First-principles data

We ran r²SCAN+rVV10 on orthorhombic LaPTe (Pnma) and found that its computed minimum vertical gap between the valence and conduction bands is 0.76 eV and its computed fundamental gap including spin–orbit effects is 0.60 eV.
We ran r²SCAN+rVV10 shifted to the HSE06 gap on monoclinic Tl₃Ba₂USe₆ (C2/m) and found that its refractive index at 589 nm for light polarized at 5° to a is 3.02, its real part of the refractive index for E ∥ b at 589 nm is 3.05 and its refractive index at 589 nm for light polarized nearly perpendicular to the ab plane is 3.33.
We ran r²SCAN+U+rVV10 on rhombohedral RbNa₂VCl₆ (R3) and found that its computed minimum vertical gap between the valence and conduction bands is 1.64 eV.
When hexagonal K₃Mo₂O₆F₃ (P6₃/mmc) is calculated with r2SCAN, the effective hole mass parallel to the ab plane is 2.9 m_0 and the c-axis hole effective mass is 11 m_0.